DFT results

Calculations on the reaction Ru(chd)(CO)3 → Ru(chd)(CO)2* + CO (Ru(chd)(CO)3 = tricarbonyl(1,3-cyclohexadiene)ruthenium) at a full inhibitor layer of (dimethylamino)trimethylsilane (bound by SiMe3(NMe2) + H* → SiC3H9* + C2H7N; 0.7 per nm²) on amorphous SiO2 with a methylated surface, used as a model of SiOCH, having 2.8 Si-CH3 and 1.4 OH per square nanometer (1.45 nm² cell) with ωB97M-V//r²SCAN+rVV10 (remark: not checked against measurements; one patch of a glass that a learned potential made; the slab may have a lower form) yield a TS energy relative to separated reactants of 0.77 eV, an activation barrier relative to the adsorbed state of 1.48 eV and an increase in TS energy caused by the inhibitor, relative to the uninhibited surface, each at its best site of -0.12 eV.
Calculations on CH3CH2CH2* dissociation to CH3CH2CH* + H* over the hexagonal MoSi2(10-11) surface with Si termination with rev-vdW-DF2 (remark: not checked against measurements) yield a surface reaction energy ΔE, each adsorbate in its own cell of -0.10 eV.
Calculations on the vacancy–H complex (V_In–H_i) in bixbyite indium(III) oxide in Ia-3 (charge -1, spin 1/2, on the In site with 6 O at a mean 2.19 Å, about C1 symmetry, nucleus: O with 1 H at 2.05 Å and 3 In at 2.14 to 2.15 Å, 2.98 Å from the atom with the most spin) with HSE06 (remark: this charge is never the stable one) yield a p-orbital spin population in the atom's PAW sphere of 0.022 electrons.
With HISS, we obtain for a peroxide center from intrinsic hole trapping (q = +2) in low-density amorphous InGaZnO4 at 5.53 g/cc (Fermi level at the conduction band minimum, against the perfect film) (remark: a learned potential made the glass; not checked against measurements, and a related check on crystals missed) a standard deviation over sites at the top of the valence band of the formation energy (charge +2) of 0.36 eV.
Calculations on interstitial H at the coincidence interface of tetragonal WSi2(110) with Ta-terminated WC-type TaN(0001) (one solute atom per 0.71 nm², matched at 4:9 surface cells, rotated by 0.2°, TaN strained by 3.1% and 2.3%) with r2SCAN (remark: not checked against measurements; an idealized interface, with no sites tried inside the TaN) yield a lowest segregation energy relative to an interstitial site in bulk WSi2 (negative = favored) of -1.48 eV.
With ωB97M-V//ωB97X-D3(BJ), we obtain for the gas-phase DEA reaction FeO(OH) + e⁻ → Fe(OH) + O⁻ (remark: not checked against measurements; unsure, as CCSD(T) disagrees; a ground state's spin is unsure) a thermochemical reaction threshold ΔE(0 K) of 2.89 eV.
With RPBE-D3//r²SCAN+rVV10, we obtain for amorphous Si3N4 with 4.3 NH2 and 4.3 NH per nm², with adsorbed XeF2 (coverage 0.86 per nm², reacted: split into Xe (unbound) and 2 × F (on Si), 2 Xe-F bonds opened) (remark: not checked against measurements; one small patch, and a learned potential made the glass; the surface is metastable, as it has a lower form; other products may be lower) a reactive adsorption energy from the gas (negative if exothermic) of -4.63 eV.
Calculations on the SiCN model cluster Si(CH2SiH3)(OH)2-NHSiH3 at the second transition state of its silicon–nitrogen bond scission by HF in aqueous medium (3 further explicit waters, etchant at 1 mol/L, associative path; at this point: Si-N breaks) with B3LYP-D4/C-PCM yield a silicon–nitrogen separation along the bond to the leaving group of 2.493 angstrom and a magnitude of the imaginary wavenumber of 132 cm^-1.
Calculations on N-covered NiAl(110) at a coverage of 17.3 N atoms/nm², starting from the clean surface (0.92 nm² cell) with r²SCAN+rVV10 (remark: a rebuilt layer, which a real surface needn't reach; this method missed its lab check on level shifts) yield a work function (WF) of 4.72 eV and a work function change upon surface modification of -0.15 eV.
Calculations on the gas-phase dissociative ionization e⁻ + YCl2(OMe) → YCl2⁺ + OCH3 + 2 e⁻ with ωB97M-V//ωB97X-D3(BJ) (remark: not checked against measurements) yield a thermochemical reaction threshold ΔE(0 K) of 11.62 eV.
Calculations on an O atom (bonded to 1 In and 2 Ga at 1.81 to 2.09 Å) in amorphous InGaZnO_x (In/Ga/Zn molar ratio 2/2/1) (defect-free, quenched sample 1) with LAK on r²SCAN geometries (remark: such values missed their lab check; a learned potential made the glass) yield a ¹⁷O C_Q of 3.04 MHz.
With PBEsol, we obtain for an ordered alloy formed by replacing 1 out of every 16 Si atoms with Mg in Si (silicon) in Fd-3m (neutral Si15Mg cell of symmetry F-43m, in shear on (111) along [11-2], other stresses relaxed) (remark: not checked against measurements; the pure host may fail in another way; the functionals may not fail in the same way; earlier instabilities weren't tested) an ideal shear strength change (τ_alloy − τ_host)/τ_host of -81.4 %.
With LDA, we obtain for Ti-doped monoclinic Hf0.5Zr0.5O2 (P21/c) with 6.25% of cation sites substituted (clamped to the polar phase's (111) plane at -1% biaxial strain, in its own lowest orientation, one quasi-random Hf15Zr15Ti2O64 cell) (remark: not checked against measurements; the monoclinic phase is strongly distorted) a theoretical VBM–CBM gap (counting any defect levels) of 3.30 eV.
With ωB97M-V/SMD//B3LYP-D4, we obtain for the aqueous cleavage of the Zn-O bond of Zn(OH)(H2O)2-OIn(OH)2(H2O) (a cluster model of an oxide of In, Ga, Zn or Sn, such as IGZO or ITO) by HF with H3O⁺ (3 further explicit waters, etchant at 1 mol/L, its parts already together, a path on which the metal first binds the new group) (remark: this method missed its lab check; includes the metal's uptake of water; the metal may hold too few waters; forms with a further bridge, which can be much lower, were left out) a relative Gibbs energy of the pre-reactive complex (25 °C, separated reactants as zero) of -91.2 kJ/mol, a free energy of the Zn–F bond-forming transition state TS1 relative to the isolated reactants at 25 °C of -76.3 kJ/mol, a Gibbs energy with respect to the infinitely separated reactants of the intermediate with the bond intact and a new group other than water coordinated to the metal at 25 °C of -103.9 kJ/mol, a Gibbs free energy change ΔG on going from the separated reactants to the second TS (Zn–O scission) at 25 °C of -64.2 kJ/mol and a free energy of the product complex with respect to the isolated reactants at 25 °C of -75.0 kJ/mol.
Calculations on the aqueous ligand exchange [Co(H2O)6]²⁺ + I⁻ → [CoI(H2O)5]⁺ + H2O with r²SCAN-D4/SMD//B3LYP-D4 with no outer waters (remark: the same calculation in ωB97M-V/SMD missed its lab check; the method's mean absolute error on like measurements is 8.8 log units) yield a binding constant expressed as log10 K at 25 °C of 3.7.
With HSE06-D3//r²SCAN+rVV10, we obtain for HfI4 on the fully Si–OH terminated 4H-SiC(0001) surface (coverage 1.02 per nm², intact) (remark: not checked against measurements; an idealized termination) an adsorption energy E_ads (negative = exothermic) of -1.22 eV.